DFT results

According to r2SCAN+rVV10, Al<sub>3</sub>Cu<sub>2</sub>Ir<sub>2</sub> (space group I4mm) (remark: doubtful: it includes the strain energy of another functional's geometry) has a formation energy from the elements of -0.56 eV atom⁻¹.
According to MACE-MPA-0 (machine-learned potential), Ag<sub>2</sub>CaGeSSe<sub>3</sub> (space group P1) has a formation energy from the elements of -0.65 eV atom⁻¹.
According to PET-MAD-S 1.6 (machine-learned potential), Hg<sub>3</sub>MgS<sub>4</sub> (space group R3m) has a formation energy from the elements of -0.58 eV atom⁻¹.
According to SevenNet-0 (machine-learned potential), HfNiSi2 (space group Pmn21) has a formation energy from the elements of -0.60 eV atom⁻¹.
At the DFT-LDA level, Cu<sub>3</sub>Te<sub>6</sub>BrCl<sub>2</sub> (space group P1) (remark: doubtful: it includes the strain energy of another functional's geometry) shows a formation energy from the elements of -0.20 eV atom⁻¹.
At the OFR2 level, CdCs<sub>2</sub>F<sub>4</sub> (space group I4/mmm) (remark: doubtful: it includes the strain energy of another functional's geometry) shows a formation energy from the elements of -2.54 eV atom⁻¹.
According to DFT (PBEsol), AlVCo (space group I4mm) has a formation energy from the elements of -0.34 eV atom⁻¹.
According to HSE06 hybrid DFT, Rb2KAu3Sb2 (space group R-3m) (remark: doubtful: it includes the strain energy of another functional's geometry) has a formation energy from the elements of -0.49 eV atom⁻¹.
According to r2SCAN+rVV10, Ni<sub>7</sub>Rh (space group Fm-3m) has a formation energy from the elements of 0.02 eV atom⁻¹.
At the MACE-MPA-0 (machine-learned potential) level, SnCo<sub>3</sub>Y<sub>3</sub> (space group Cmcm) shows a formation energy from the elements of -0.35 eV atom⁻¹.
At the PET-MAD-S 1.6 (machine-learned potential) level, AlGa<sub>4</sub>InSb<sub>6</sub> (space group Pmm2) shows a formation energy from the elements of -0.23 eV atom⁻¹.
According to r2SCAN meta-GGA, Hf3Ir (space group Pm-3n) has a formation energy from the elements of -0.48 eV atom⁻¹.